Within DFT (r2SCAN), Sc$_6$NiTe$_2$ (scandium nickel telluride) (P$\bar{6}$2m, hexagonal) is found to have a Ni magnetic moment of 0.05 μB. HfCrSi (P-62m) was studied in DFT (r2SCAN), where its mean Bader effective charge Q$_B$ of Hf equals 1.43 e, its mean Bader effective charge Q$_B$ of Cr equals 0.21 e and its mean Bader effective charge Q$_B$ of Si equals -1.65 e.